DFT (PBEsol) predicts that NiCoSi2(100) surface (P21, #4) (4.4 Å thick film) has a density of states within about 0.2 eV of the Fermi level of 0.538 states/eV per atom.
DFT (PBEsol) gives SnPd7Ge2(100) surface (I4/mmm, #139) (4.0 Å thick film) (remark: doubtful) a density of states within about 0.2 eV of the Fermi level of 0.472 states/eV per atom.
HSE06 hybrid DFT gives Nb2CN (Cmc21) a density of states within about 0.2 eV of the Fermi level of 0.407 states/eV per atom.
HSEsol+SOC predicts that a slab cut parallel to the (100) plane of TiHf4C5 (~7 Å slab cut parallel to {310} of the cubic parent structure, with Si occupying the outermost C sites) has a density of states within about 0.2 eV of the Fermi level of 0.284 states/eV per atom.
MVS predicts that In4Rh3(0001) surface (R-3m, #166) (14.5 Å thick film) has a density of states within about 0.2 eV of the Fermi level of 0.469 states/eV per atom.
HISS predicts that Co3Fe5 (I4/mmm, #139) has a density of states within about 0.2 eV of the Fermi level of 0.232 states/eV per atom, a spin polarisation near the Fermi level of -14.90 % and a largest spin moment on one atom of 3.197 μB.
r2SCAN+rVV10 gives RhCr(100) surface (Cmmm, #65) (8.6 Å thick film) a density of states within about 0.2 eV of the Fermi level of 1.319 states/eV per atom.
MS-B86bl predicts that the (101) surface of VRh (P4/mmm) (4.3 Å film) (remark: doubtful: the cells may differ in a second way, such as a distortion that only some of them made, so their differences needn't come from the stated change) has a density of states within about 0.2 eV of the Fermi level of 1.688 states/eV per atom.
r2SCAN meta-GGA predicts that NiIrBaAs2(100) surface (I-4m2, #119) (10.0 Å thick film) has a density of states within about 0.2 eV of the Fermi level of 0.631 states/eV per atom.
DFT (PBEsol) predicts that Ni2Co2Ru3(010) surface (Cm, #8) (6.4 Å thick film) has a density of states within about 0.2 eV of the Fermi level of 1.562 states/eV per atom, a spin polarisation near the Fermi level of -11.69 % and a largest spin moment on one atom of 1.619 μB.
DFT (PBEsol) predicts that Cu6La2Sr(10-10) surface (P6/mmm, #191) (19.1 Å thick film) has a density of states within about 0.2 eV of the Fermi level of 0.715 states/eV per atom.
r2SCAN meta-GGA predicts that a slab cut parallel to the (100) plane of AuTi (approximately 14 Å thick) has a density of states within about 0.2 eV of the Fermi level of 0.779 states/eV per atom, a spin polarisation near the Fermi level of 19.37 % and a largest spin moment on one atom of 1.021 μB.
BEEF-vdW gives Mn4ZnGaC2 (P-6m2) a density of states within about 0.2 eV of the Fermi level of 0.537 states/eV per atom, a spin polarisation near the Fermi level of -23.26 % and a largest spin moment on one atom of 2.119 μB.
DFT-LDA gives the (100) surface plane of rammelsbergite (NiAs2) (Pnnm, #58) (7.1 Å thick film) a density of states within about 0.2 eV of the Fermi level of 0.509 states/eV per atom.
HSE06 hybrid DFT gives a (11-20) film of MgIr2Zn6 (about 7 Å thick ({10-10} on the underlying hexagonal axes), with In for the outermost Zn) a density of states within about 0.2 eV of the Fermi level of 0.310 states/eV per atom.
vdW-DF-cx predicts that YLaCa2(110) surface (P4mm, #99) (5.3 Å thick film) (remark: doubtful) has a density of states within about 0.2 eV of the Fermi level of 1.614 states/eV per atom.
r2SCAN+SOC gives Sn2Pd4Mg(0001) surface (R-3m, #166) (14.5 Å thick film) a density of states within about 0.2 eV of the Fermi level of 0.470 states/eV per atom.
r2SCAN meta-GGA gives Ga2Sr2BaSi2(100) surface (Immm, #71) (10.4 Å thick film) a density of states within about 0.2 eV of the Fermi level of 0.743 states/eV per atom.
HSE06 hybrid DFT predicts that PtMo2C(10-10) surface (P-3m1, #164) (10.0 Å thick film) has a density of states within about 0.2 eV of the Fermi level of 0.471 states/eV per atom.
r2SCAN meta-GGA gives the (11-20) surface of La6Ag2Zn (P-3m1) (10.9 Å film) a density of states within about 0.2 eV of the Fermi level of 1.141 states/eV per atom.
r2SCAN meta-GGA gives a slab cut parallel to the (11-20) plane of Zn2YBaGe2 (thickness: approx. 8 Å, indexing: ordered cell) a density of states within about 0.2 eV of the Fermi level of 0.685 states/eV per atom.
r2SCAN meta-GGA predicts that Co4PdNi (Amm2) has a density of states within about 0.2 eV of the Fermi level of 0.865 states/eV per atom, a spin polarisation near the Fermi level of -68.72 % and a largest spin moment on one atom of 1.997 μB.
HSE06 hybrid DFT predicts that Ta2Cr2C3(110) surface (C2/m, #12) (8.6 Å thick film) has a density of states within about 0.2 eV of the Fermi level of 0.365 states/eV per atom.
rev-vdW-DF2 predicts that the (100) surface of Zr4RhGe (I422) (13.1 Å film) has a density of states within about 0.2 eV of the Fermi level of 1.069 states/eV per atom.